- Na2V2B2O9 [P-3]: r2SCAN density 2.82 g/cm³, energy above competing phases 118 meV/atom, cohesive energy 5.70 eV/atom
- U3Ru2Si4 [P-62m]: r2SCAN magnetic moment 0.0 μB/atom
- Ba2MnRhO6 [Fm-3m]: r2SCAN+U shear modulus 57 GPa, Young's modulus 148 GPa
- MnFeO3 [R3]: r2SCAN+U volume 10 Å³/atom
- CuMn(HF2)2F2 [P21/c]: r2SCAN+U largest atomic moment 4.09 μB, magnetisation 0.40 T, lead of parallel spins over the best other order 6 meV per magnetic atom
- KTlGe2I6 [Fm-3m]: r2SCAN magnetic moment 0.0 μB/atom
- Li4PbO4 [Cmcm]: an optimally tuned hybrid (PBE-based, with a spin-orbit correction) calculated excess of the least direct gap over the band gap, by the optimally tuned hybrid 0.00 eV
- Sr2MnSbO6 [I4/m]: r2SCAN+U+rVV10 volume 12 Å³/atom
- Sc3Co4Al [I4/mmm]: r2SCAN volume 14 Å³/atom
- CuBe2AlSe4 [Pc]: the Wannier-Mott model (on r2SCAN's masses and permittivity) binding energy of the exciton by the Wannier-Mott model 0.070 eV, radius of the exciton by the Wannier-Mott model 16.8 Å
- K2BiTaO6 [R-3m]: r2SCAN density 6.93 g/cm³, energy above competing phases 39 meV/atom, cohesive energy 4.97 eV/atom
- Cs2Rh3Nb3Te12 [Pm]: r2SCAN+rVV10 magnetic moment 0.0 μB/atom
- half-Heusler TiPtSn [F-43m]: PBE bulk modulus 137 GPa
- Ag2ScVS4 [C2/m]: r2SCAN density 4.31 g/cm³, energy above competing phases 38 meV/atom, cohesive energy 4.37 eV/atom
- KTa(AsO4)2 [R-3]: r2SCAN formation energy -2.0 eV/atom
- Cs2MnS2 [Ibam]: r2SCAN+rVV10 calculated band gap 2.6 eV